{"compound": "diffusion of Au along the Rh(111)–α-quartz SiO2(0001) coincidence boundary, SiO2 being O-terminated", "system": "13:4 coincidence cell, rotation angle 13.9°, SiO2 strained by -1.5% and -1.5%", "method": "RPBE", "remark": "the same calculation in r2SCAN missed its lab check; an idealized interface", "E_seg relative to the most stable bulk Rh site (negative = bound) [eV]": -0.84}
{"compound": "Zr diffusion along the coincidence interface of Rh(111) with Ti-terminated TiN(111)", "system": "matched at 16:13 surface cells, rotated by 13.9°, TiN strained by -0.4% and -0.4%", "method": "DFT (r2SCAN)", "remark": "this method missed its lab check; an idealized interface; metastable, as the host can rebuild around the defect", "E_seg relative to the most stable bulk Rh site (negative = bound) [eV]": 0.05}